Task: estimate the DFT-PBEsol result for strontium calcium tin oxide (SrCaSn<sub>2</sub>O<sub>6</sub>) [Fm-3m].
Answer: mean electron mass 0.21 electron masses

Task: estimate the DFT-PBEsol result for CuCNSe [R3m].
Answer: mean electron mass 0.48 electron masses

Task: estimate the DFT-r2SCAN result for indium oxide (In<sub>2</sub>O<sub>3</sub>) [P3<sub>1</sub>21] (+1% biaxial strain in the (11-20) plane).
Answer: mean electron mass 0.14 electron masses
In the lab, unstrained In2O3 (Ia-3) shows an electron mass of 0.3 m_e (density-of-states).

Task: estimate the DFT-PBEsol result for yttrium scandium tantalum oxide (YScTa<sub>2</sub>O<sub>8</sub>) [P2] (+1.6% uniaxial strain along [010]) (remark: doubtful).
Answer: mean electron mass 1.68 electron masses

Q: What does DFT-PBEsol give for rubidium calcium bromide (RbCaBr<sub>3</sub>) [Pm-3m]?
A: The mean electron mass is 0.35 electron masses.

Q: What does DFT-PBE give for Ga2Al3As5 [R3m] (-3% biaxial strain in the (10-10) plane)?
A: The mean electron mass is 0.08 electron masses.

Task: estimate the DFT-PBE result for Sr<sub>2</sub>HfGeO<sub>6</sub> [Fm-3m].
Answer: mean electron mass 0.38 electron masses

Task: estimate the GLLB-SC result for Cs2SnICl5 [I4mm] (+3% biaxial strain in the (100) plane).
Answer: mean electron mass 0.76 electron masses

Q: What does DFT (LDA) give for Mo2SeTe3 [P-6m2] (P3m1 order with 15% unlike pairs)?
A: The mean electron mass is 0.66 electron masses.

Q: What does PBE+D4 give for MgCdZn2O4 [Cm] (-2% biaxial strain in the (001) plane)?
A: The mean electron mass is 0.16 electron masses.

Q: What does DFT-r2SCAN give for Y2GeSiO7 [Cm] (+1.5% uniaxial strain along [001])?
A: The mean electron mass is 0.48 electron masses.

Q: What does r2SCAN+D3(BJ) give for orthorhombic SiP<sub>2</sub> [Pbam] (+3% shear strain between [010] and [001])?
A: The mean electron mass is 0.32 electron masses.

Q: What does DFT-r2SCAN give for tetragonal Mg4 S1 Se1 Te2 [P-42m, No. 111]?
A: The mean electron mass is 0.27 electron masses.

Q: What does PBE+U give for lithium chromium oxide (Li<sub>2</sub>CrO<sub>4</sub>) [Cmcm] (remark: doubtful)?
A: The mean electron mass is 2.28 electron masses.

Q: What does LDA+U give for magnesium titanium oxide (MgTiO<sub>3</sub>) [P4mm]?
A: The mean electron mass is 0.54 electron masses.

Q: What does DFT-PBEsol give for β-NaS?
A: The mean electron mass is 0.47 electron masses.

Task: estimate the DFT-r2SCAN result for TiSiO<sub>4</sub> [F222] (remark: doubtful).
Answer: mean electron mass 2.13 electron masses

Task: estimate the DFT-PBE result for strontium tin oxide (SrSnO<sub>2</sub>) [P2<sub>1</sub>/m] (+1.5% shear strain between [001] and [010]).
Answer: mean electron mass 0.97 electron masses

Q: What does DFT-PBE give for ordered Sn<sub>0.5</sub>Ge<sub>0.5</sub>S<sub>2</sub> [I-4]?
A: The mean electron mass is 0.37 electron masses.

Q: What does DFT-PBEsol give for ordered Mg<sub>0.5</sub>Zn<sub>0.5</sub>Se [R3m]?
A: The mean electron mass is 0.13 electron masses.

Task: estimate the DFT-PBEsol result for strontium lead hafnium oxide (SrPbHf<sub>2</sub>O<sub>6</sub>) [I-42m] (remark: doubtful).
Answer: mean electron mass 0.45 electron masses

Task: estimate the DFT-PBEsol result for BaSrTi2O6 [P4/mmm].
Answer: mean electron mass 0.55 electron masses

Task: estimate the DFT (LDA) result for h-BN [P6<sub>3</sub>/mmc] (+2.4% biaxial strain in the (0001) plane).
Answer: mean electron mass 0.51 electron masses

Task: estimate the DFT-PBE result for ordered Mg<sub>0.4</sub>Zn<sub>0.6</sub>O [Cm].
Answer: mean electron mass 0.24 electron masses

Q: What does DFT (LDA) give for Zn<sub>2</sub>SO<sub>4</sub> [P2/c] (-1.5% biaxial strain in the (001) plane) (remark: doubtful)?
A: The mean electron mass is 0.40 electron masses.

Task: estimate the DFT (LDA) result for ordered Zr<sub>0.5</sub>Ti<sub>0.5</sub>S<sub>2</sub> [Pmmn] (remark: doubtful: it relaxed to a cell whose proportions differ from the given one's by over 8%).
Answer: mean electron mass 1.18 electron masses

Task: estimate the DFT-PBE result for bismuth vanadium nitride (Bi<sub>3</sub>V<sub>3</sub>N<sub>8</sub>) [Pm] (+1.2% uniaxial strain along [100]).
Answer: mean electron mass 0.74 electron masses

Task: estimate the revPBE result for Ba2InNbO6 [P4/mmm] (+3% biaxial strain in the (001) plane, other dimensions held).
Answer: mean electron mass 0.47 electron masses

Task: estimate the DFT-PBEsol result for FeGa3 [P42/mnm] (remark: doubtful).
Answer: mean electron mass 0.95 electron masses

Task: estimate the r2SCAN+D3(BJ) result for AsI<sub>3</sub> [R-3] (-1% uniaxial strain along [1-100]).
Answer: mean electron mass 0.70 electron masses

Task: estimate the DFT-r2SCAN result for Al<sub>4</sub>P<sub>2</sub>AsSb [Pmm2].
Answer: mean electron mass 0.27 electron masses

Task: estimate the TASK result for Zr3Se2S4 [P-1] (+1% biaxial strain in the (001) plane, other dimensions held) (remark: doubtful).
Answer: mean electron mass 0.70 electron masses